DFT results

r2SCAN meta-GGA run on orthorhombic Pt3CoY4 in Pmm2 finished: average Y Bader charge = 1.69 e, average Co Bader charge = -1.13 e, average Pt Bader charge = -1.87 e
r²SCAN+U run on monoclinic Nb2UO6 in C2/m finished: electron effective mass m_e* along the c direction = 3.1 m_0, effective electron mass along a* = 10 m_0, electron effective mass along b = 13 m_0
r2SCAN meta-GGA run on hexagonal Rh2Rb3H9 in P6_3/mmc finished: r2SCAN gap without SOC = 2.39 eV
r2SCAN meta-GGA run on monoclinic In4Ni2La3 in C2/m finished: avg. Im ε_inter for λ from 800 to 2500 nm = 34